According to EAM (force field), the Pt-Pb compound Pt₃Pb₇ in Im3̄m has an atomic volume of 28.5 A^3/atom.

At the DFT-r2SCAN level, Cr4ZnC2P in P-6m2 shows a length of lattice vector a of 2.891 Å and a c-axis length of 11.74 Å.